Simulation summary

We ran r2SCAN meta-GGA on the (130) surface of Pd8Ga2Te [Imma] and found that its work function is 4.72 eV.

When FeZr7Mo8O32 [C2, #5] is calculated with r²SCAN+U, the shear modulus is 111 GPa and the Young's modulus is 290 GPa.

We ran r2SCAN meta-GGA on the (010) surface of SmNi3Zn9 [C2/m] (no spin) and found that its surface energy is 1.42 J/m².

We ran HSE06 hybrid DFT on SrGeSe2 [P21/c, #14] and found that its calculated least direct gap is 1.98 eV and its calculated band gap with spin-orbit coupling is 1.97 eV.